{"formula": "Ga₃RhSr₃", "sg": "C2/m", "xc": "r2SCAN", "shortest Rh–Ga distance [angstrom]": 2.49, "nearest-neighbour spacing d(Ga–Ga) [angstrom]": 2.65, "shortest Sr–Ga distance [angstrom]": 3.16, "shortest Sr–Rh distance [angstrom]": 3.28}